When In4As3Bi (P-43m, #215) is calculated with DFT-r2SCAN (remark: without LO-TO splitting), the highest zone-center phonon is 198 cm⁻¹.